DFT results

Task: estimate the r²SCAN result for Rb2SeCl4IBr (I4mm) (remark: doubtful: the cell and its end members may not have kept one structure).
Answer: mixing energy relative to Rb2SeCl4Br2 and Rb2SeCl4I2 in the I4/mmm structure 4.610 meV/atom